First-principles data

| Crystal | System | Functional | Remark | Al-Cl separation at the saddle point for the dissociating bond [Å] | ν‡ (magnitude of the imaginary frequency, fixed slab) [cm⁻¹] | net QTAIM charge on the adsorbate in the transition state [e] | ΔE_ZPE‡ for the forward reaction [eV] |
|---|---|---|---|---|---|---|---|
| Al(CH2CHCH2)Cl2_ads → Al(CH2CHCH2)Cl_ads + Cl_ads on aluminum-terminated NiAl(100) | - | rev-vdW-DF2 | - | 2.90 | 51 | -2.68 | -0.02 |
| the reaction AlCpCl* → Al(Cp)* + Cl* on Al-terminated D023-ZrAl3(110) | - | rev-vdW-DF2 | - | 3.18 | 47 | -0.83 | 0.00 |
| Al(CH3)2Cl* → Al(CH3)2* + Cl* on Ru-precovered, Al-terminated RuAl(100) (22.3 Ru/nm²) | 1.07 nm² cell | rev-vdW-DF2 | the layer has a lower arrangement that the search missed; the program warned about an electronic state; the layer rearranges into a lower form than its reference; the layer is metastable | 2.90 | 60 | 0.27 | -0.01 |